Formula; Symmetry; Method; Energy of formation [eV per atom]
MgLi2SiSSe3; Cm, no. 8; DFT (PBEsol); -1.01
aluminum orthoniobate (AlNbO4); Cmmm, no. 65; SCAN; -3.12
ordered AlP0.6As0.4; R3m, no. 160; DFT (r2SCAN); -0.70
Al7P4Sb2As; P1, no. 1; SevenNet-l3i5 (machine-learned potential); -0.45
LiHfPdAl; F-43m, no. 216; WC; -0.62
KYSSe; R3m, no. 160; LAK; -2.12
Mo3SSe5; P3m1, no. 156; r²SCAN+rVV10; -0.55
SrAgIn2; R3m, no. 160; r²SCAN+SOC; -0.38